First-principles data

| crystal | space group | system | method | remark | result |
|---|---|---|---|---|---|
| tetragonal Ti$_{5}$MoCu$_{2}$ | No. 139 | V$_\text{Mo}^{×}$, 32-atom cell, from the pure elements | BEEF-vdW | doubtful: it includes the strain energy of another functional's geometry | formation enthalpy 2.52 eV |
| potassium hexafluoroplatinate(V) | - | (11-20)-oriented film, about 7 Å thick, with Cl for the outermost F | HSE12s | doubtful: this k-mesh is coarse for a metal | vacuum work function 7.85 eV |
| InGa5PAs5 | Pm | Zn substituting for Ga (site 4 of 5), 1 in 10 | r2SCAN+D3(BJ) | - | substitutional energy 0.84 eV |
| monoclinic RhAsP | No. 4 | - | DFT (PBEsol) | - | min. optical phonon freq. at Γ (imag. as negative) 115.9 cm⁻¹ |
| K2LiScCl6 | I4/m | (100) surface, 6.9 Å film | DFT (PBEsol) | - | valence band maximum below the vacuum level 6.45 eV |
| tetragonal Au$_{3}$Ag$_{2}$ | No. 83 | - | PET-OMAD-S (machine-learned potential) | - | mean atomic volume 16.8 Å³ per atom |
| Hf4MoGe3 | C2/c | Zn substituting for Ge (next to 2 Ge and 8 Hf), 1 in 12 | DFT (r2SCAN) | - | D(E) averaged from about 0.4 eV below to about 0.4 eV above E$_{F}$ 0.542 states/eV per atom |
| gadolinium orthoaluminate perovskite | No. 62 | Zn$_\text{Al}$, 1 in 8 | DFT (PBEsol) | doubtful | net spin magnetic moment per cell 56.99 μB |